Task: estimate the r2SCAN+rVV10 result for Ce3MnBi5 (P63/mcm).
Answer: colour CIELAB (L*) 77, colour CIELAB (a*) 0.00, colour CIELAB (b*) 4 and colour CIELAB (C*) 4

Task: estimate the r2SCAN+rVV10 result for BiAuYb (P6_3mc, no. 186).
Answer: states at Fermi level with spin-orbit coupling 0.41 per eV per atom

Task: estimate the r2SCAN+rVV10 result for C6H3FeN2O5 (C2/c, no. 15).
Answer: electrons per atom (filled shells, Fe 3d) 5.7, band centre from the valence band top (filled shells, Fe 3d) -4.91 eV, electrons per atom (filled shells, C 2p) 2.1, band centre from the valence band top (filled shells, C 2p) -6.51 eV, electrons per atom (filled shells, O 2p) 4.7 and band centre from the valence band top (filled shells, O 2p) -4.55 eV

Task: estimate the DFT (r2SCAN) result for Al3Pt2Sr4 (C2/m, no. 12).
Answer: absorption of a small sphere in water (400 to 700 nm) 32 μm²/μm³ and absorption of a small sphere in water (700 to 1350 nm) 5.9 μm²/μm³

Task: estimate the DFT (r2SCAN) result for Rh2BiBa3O9 (P-3m1, no. 164).
Answer: states at the Fermi level 0.23 per eV per atom

Task: estimate the DFT (r2SCAN) result for AuPd5Y6 (Immm, no. 71).
Answer: interband ε2 (0.5 eV) 13, interband ε2 (0.75 eV) 5.7, interband ε2 (1 eV) 4.6, interband ε2 (1.25 eV) 6.4, interband ε2 (1.5 eV) 9.9 and interband ε2 (2 eV) 8.0

Q: What does r2SCAN+U give for CrBaO3 (C222_1, no. 20)?
A: The energy above hull is 58 meV/atom and the density is 6.18 g/cm³.

Q: What does DFT (r2SCAN) give for Pd2W (Immm, no. 71)?
A: The states at the Fermi level per eV per atom of its element (W 5d) is 0.89 and the states at the Fermi level per eV per atom of its element (Pd 4d) is 0.27.